Calculated properties

When SnS (Pnma) is measured, the formation enthalpy is -100 kJ/mol (298 K). With revTPSS, we obtain for SnS (tin monosulfide) (Pnma, No. 62) (remark: doubtful: it includes the strain energy of another functional's geometry) a formation energy of -0.5 eV per atom.